1. (1̄11)-oriented monoclinic HfO₂ after surface hydroxylation (2.3 × 10¹⁴ terminal and 2.3 × 10¹⁴ bridging OH groups/cm²), surface Hf atom (bonded to 6 O, and to S of the adsorbate; 1.8 Å below the adsorbate-free surface's top heavy atom) beside intact adsorbed HexSH, coverage 0.76 × 10¹⁴ cm⁻²: r²SCAN+rVV10 d_min(Hf–O) 2.04 Å, longest Hf–O bond 2.25 Å, Hf–S bond length to the adsorbate 2.82 Å